crystal, case, functional, remark, "EB(Ge 3d5/2) (adsorbate-free surface E_vac = 0, calibrated to one experimental line) [eV]", Ge 3d5/2 BE shift from the substrate signal [eV], Ge 3d5/2 initial-state shift vs. the substrate line [eV], relaxation contribution to the Ge 3d5/2 chemical shift with respect to the substrate peak [eV]
Si0.5Ge0.5(100)-(2×1) with the dangling bond of every dimer atom saturated by one Cl, "surface Ge atom (bonded to 3 Si, and to N of the adsorbate; 2.1 Å below the adsorbate-free surface's top heavy atom) beside intact adsorbed pyridine, surface concentration Γ = 0.82 nm⁻²", r2SCAN ΔSCF on r2SCAN+rVV10 geometries, one random arrangement of the alloy; a 3p hole stands in for the 3d one; a bond of the surface opens, 35.74, 0.75, 0.58, 0.17